When Ti24Li11N36 (space group No. 47) is calculated with DFT-PBEsol, the ρ is 4.38 g/cm^3, the energy relative to competing phases is 35 meV per atom and the electronic density of states at the Fermi level N(EF) is 0.09 per eV per atom. When Ni4VZr (space group No. 216) is calculated with DFT-r2SCAN, the ρ is 8.12 g/cm^3, the energy relative to competing phases is 58 meV per atom, the E_coh is 5.13 eV per atom and the electronic density of states at the Fermi level N(EF) is 0.61 per eV per atom. When Li29Zn2O(CN2)15(NH2) (space group No. 8) is calculated with DFT-r2SCAN, the ρ is 1.70 g/cm^3, the energy relative to competing phases is 34 meV per atom and the E_coh is 4.71 eV per atom. When β-Li3AsO4 is calculated with r2SCAN+rVV10, the ρ is 3.24 g/cm^3, the energy relative to competing phases is -146 meV per atom and the E_coh is 4.53 eV per atom. In experiments on it, the density is 3.07 g/cm³ (orthorhombic, 288 K). We ran DFT-r2SCAN on SnMgCa (space group No. 62) and found that its ρ is 3.76 g/cm^3, its energy relative to competing phases is -89 meV per atom, its E_coh is 3.00 eV per atom and its electronic density of states at the Fermi level N(EF) is 0.04 per eV per atom. We ran DFT-r2SCAN on Al4Zr3C6 (space group No. 166) and found that its ρ is 4.76 g/cm^3, its energy relative to competing phases is 33 meV per atom, its E_coh is 6.52 eV per atom and its electronic density of states at the Fermi level N(EF) is 0.15 per eV per atom. We ran DFT-r2SCAN on Ti6CO2 (space group No. 162) and found that its ρ is 4.94 g/cm^3, its energy relative to competing phases is 53 meV per atom, its E_coh is 6.14 eV per atom and its electronic density of states at the Fermi level N(EF) is 0.78 per eV per atom. When Hf2BC (space group No. 63) is calculated with DFT-r2SCAN, the ρ is 12.28 g/cm^3, the energy relative to competing phases is 45 meV per atom, the E_coh is 7.57 eV per atom and the electronic density of states at the Fermi level N(EF) is 0.27 per eV per atom.